At the r²SCAN+rVV10 level, K2ScHBr6 in P-1 shows a shortest H–Br distance of 1.71 Å, a shortest Sc–Br distance of 2.59 Å and a shortest K–Br distance of 3.23 Å.
At the r2SCAN level, trigonal Li$_2$Pd$_3$Al in P$\bar{3}$m1 shows a shortest Li–Pd distance of 2.57 Å and a shortest Pd–Al distance of 2.57 Å.